Calculated properties

crystal & case & method & remark & triply degenerate eigenvalue of the elastic dipole tensor (q = +2, EF = Ev, > 0 for dilatation of the crystal) [eV] \\
\hline
zinc-blende ZnS & interstitial Be, at the global minimum of its migration energy profile & HSE06 hybrid DFT & not checked against measurements & 8.7 \\